Computed values

| compound | case | theory | remark | result |
|---|---|---|---|---|
| dried a-SiO2 slab with a free OH coverage of 1.4 nm⁻² and strained Si exposed at the surface | surface O atom (bonded to 3 Si; 3.7 Å below the adsorbate-free surface's top heavy atom) beside reacted SiHCl3 (split into Cl3Si (on O) and H (on Si)), surface coverage 0.69 nm⁻² | r2SCAN ΔSCF on r2SCAN+rVV10 geometries | its lab check passed, but had no case like this; one small patch, and a learned potential made the glass; the surface is metastable, as it has a lower form; other products may be lower | core-level O 1s binding energy (from the vacuum level of the adsorbate-free surface, calibrated to one measured line) 539.05 eV; core-level O 1s binding-energy shift (relative to the substrate's own line) 0.88 eV; initial-state part of the O 1s shift (relative to the substrate's own line) 1.38 eV; final-state (screening) part of the O 1s shift (relative to the substrate's own line) -0.50 eV |
| hydroxylated (-111) surface of monoclinic HfO2 with 2.3 terminal and 2.3 bridging OH groups per nm² | O atom (in C3H9HfNO; bonded to H and Hf, and to Hf of the surface) of the adsorbed product of the step (O)2Hf(NEtMe)2* + H2O → (O)2Hf(NEtMe)(OH)* + HNEtMe (earlier: Hf(NEtMe)4 binds at O-H and loses NEtMe as HNEtMe, then the grafted group loses NEtMe as HNEtMe to another O-H), surface coverage 0.76 nm⁻² | r2SCAN ΔSCF on r2SCAN+rVV10 geometries | its lab check passed, but had no case like this; the product may have lower forms | core-level O 1s binding energy (from the vacuum level of the adsorbate-free surface, calibrated to one measured line) 536.63 eV; core-level O 1s binding-energy shift (relative to the substrate's own line) 1.43 eV; initial-state part of the O 1s shift (relative to the substrate's own line) 0.32 eV; final-state (screening) part of the O 1s shift (relative to the substrate's own line) 1.11 eV |
| Al2O3 (amorphous, 7.2 surface OH per nm²) | O atom (bonded to H and C, and to Al of the surface) of intact adsorbed EtOH, surface coverage 0.90 nm⁻² | HSE06 ΔSCF on r2SCAN+rVV10 geometries | one small patch, and a learned potential made the glass; the surface is metastable, as it has a lower form | core-level O 1s binding energy (from the vacuum level of the adsorbate-free surface, calibrated to one measured line) 539.73 eV; core-level O 1s binding-energy shift (relative to the substrate's own line) 3.74 eV |